DFT results

adsorbate-free Si0.5Ge0.5(100) with p(2×2) dimer buckling, reaction Si3H8 → SiH(SiH3)2* + H*, 1.22 nm² cell | r2SCAN+rVV10 (remark: one random arrangement of the alloy) | Si–Ge separation at the saddle point for the bond that forms 2.90 Å | H–Si separation at the saddle point for the bond that forms 1.63 Å | dTS(Si–H) of the bond cleaved in the reaction 1.70 Å | lower bound on the saddle-point imaginary frequency 103 cm-1 | ZPE correction to the transition-state energy, relative to the separated reactants -0.03 eV